Calculated properties

Within PBEsol, hexagonal MnTe (P63/mmc) is found to have an a-axis lattice constant of 3.988 angstrom, a c-axis lattice parameter of 6.240 angstrom, a D_calc of 7.054 g/cc, an average nearest-neighbor distance ⟨d_NN⟩ of 2.781 angstrom, a shortest Mn nearest-neighbour distance of 2.781 angstrom and a maximum distance from Mn to its first-shell neighbors of 3.120 angstrom. Experiment gives it a = 4.146, c = 6.709 Å (NiAs type (B8), X-ray diffraction) and a density of 6 g/cm³ (hexagonal, 298 K). Within PBEsol, tetragonal MgCu3PdV3 (P4mm) (-2.4% biaxial strain parallel to (001)) is found to have a volume of 13.0 Å³ per atom. Within PBE, Ti3NbN4 (Pm-3m) (remark: doubtful: it includes the strain energy of another functional's geometry) is found to have an enthalpy of formation of -1.51 eV per atom. Within optB88-vdW, tetragonal AuLiCl2 (P4/mmm) is found to have a reciprocal of the direction-averaged inverse hole effective mass of 0.847 m0. CsPbBr2I (P4/mmm) (+1.6% uniaxial strain along [110]) was studied in PBEsol (remark: doubtful: the k-mesh, or the interpolation on it, may be too coarse), where its orientationally averaged electronic relative permittivity ε_r,∞ equals 4.539 and its polarization-averaged long-wavelength refractive index equals 2.131. Within PBE+SOC, a freestanding sheet of TaSe2 (-1% equibiaxial in-plane strain) is found to have an electronic DOS in a window of about ±0.2 eV centered on the Fermi energy of 0.727 states/eV per atom. tetragonal ScLaCdO4 (I4mm) was studied in r2SCAN, where its volume equals 14.5 Å³ per atom. Within r2SCAN, L10 FeNi (P4/mmm) (-4.5% biaxial strain parallel to (001)) is found to have an electronic DOS in a window of about ±0.2 eV centered on the Fermi energy of 0.526 states/eV per atom, an average band velocity magnitude at E_F of 5.609 10⁵ m/s, a spin polarization ratio near the Fermi energy of -49.76 %, a maximum local spin moment of 2.808 μ_B, a strain-induced change in total energy of 49.09 meV per atom and a half-trace of the in-plane stress tensor (compression negative) of -16.71 GPa. Measurements on unstrained Fe0.5Ni0.5 (alloy, Fm-3m) find an ordered moment of 2.54 μB (single crystal, for Fe, 300 K, disordered, neutron scattering). Within PBEsol, tetragonal AlNO4 (I-4) (remark: without LO-TO splitting) is found to have a highest Γ-point phonon frequency of 941 cm⁻¹. Within PBE+D3(BJ), monoclinic VLaS4 (P2/m) is found to have a D_calc of 4.537 g/cc, an average nearest-neighbor distance ⟨d_NN⟩ of 2.370 angstrom, an a-axis lattice constant of 4.251 angstrom, a b of 3.702 angstrom, a c-axis lattice parameter of 7.532 angstrom and a ∠(a, c) of the conventional cell of 100.8 degrees. Within PBE, cubic MgNi2Ge (Fm-3m) is found to have an enthalpy of formation of -0.20 eV per atom. Within PBEsol, cubic CsGeCl3 (Pm-3m) is found to have a lowest q = 0 optical phonon frequency ν_opt (minus sign if imaginary) of -78.18 cm⁻¹.